Calculated properties

Task: estimate the r²SCAN, against HSE06's band edges result for the Cuᵢ defect in AlBeYO₄ (space group Pnma).
Answer: donor transition level below the conduction band minimum 1.39 eV, acceptor level above the VBM 5.22 eV and depth of the deepest CTL from the closest band edge 2.03 eV

Task: estimate the r²SCAN+U result for TlAl7Cr7HfSb8O48 (space group C2).
Answer: bulk modulus 226 GPa

Q: What does r²SCAN+rVV10 give for ThY₆CaCON₆ (space group P4/mmm)?
A: The formation enthalpy is -1.9 eV per atom.

Task: estimate the DFT (r2SCAN) result for Zr7TiNi7As8H (space group Pm).
Answer: bulk modulus 160 GPa

Q: What does r²SCAN+rVV10 give for Ba2NdN2 (space group Immm) (remark: 4f moments left out; the magnetic order is undecided)?
A: The largest site-resolved magnetic moment is 0.06 μ_B, the volume magnetization μ0M is 0.07 T and the magnitude of the spin polarization at the Fermi level is 4 %.

Q: What does optB86b-vdW give for BSF (space group P3̄m1)?
A: The interlayer sliding barrier is 0.90 meV/Å² and the sliding energy barrier (higher value if there are two interlayer gaps) is 1.17 meV/Å².

Q: What does DFT (r2SCAN) give for La3N4H3 (space group Fm-3m)?
A: The volume per atom is 15 Å^3/atom.

Task: estimate the DFT (r2SCAN) result for Zr₄Hf₃Au₂N₆ (space group R3̄m).
Answer: total magnetic moment per atom 0.0 μ_B/atom

Q: What does DFT (r2SCAN) give for rhombohedral Y2Fe17 (space group R-3m)?
A: The computed E_gap is 0.0 eV.

Q: What does r²SCAN+U give for the (021) facet of SrMoO₃ (strontium molybdate(IV)) (space group C2/m)?
A: The ΔE_ads(CO) at a metal/metalloid cation site is -0.98 eV.

Task: estimate the r²SCAN+rVV10 result for ordered MgTe₀.₅S₀.₅ (space group Pna2₁).
Answer: total magnetic moment per atom 0.0 μ_B/atom

Task: estimate the DFT (r2SCAN) result for Sc4Fe3Co (space group P4/nmm).
Answer: volume per atom 17 Å^3/atom

Q: What does DFT (r2SCAN) give for the (110) surface of YBi3O6 (space group Ia-3)?
A: The surface energy σ is 0.4 J/m2.

Q: What does r²SCAN+rVV10 give for 10H-SiC (space group P3m1)?
A: The total magnetic moment per atom is 0.0 μ_B/atom.

Q: What does DFT (r2SCAN) give for AlPd₄Ca (space group I4/mmm)?
A: The volume per atom is 16 Å^3/atom.

Task: estimate the r²SCAN+rVV10 result for a Cu₂MgCaP₂(101̄3) slab (space group P3̄m1).
Answer: surface energy σ 1.1 J/m2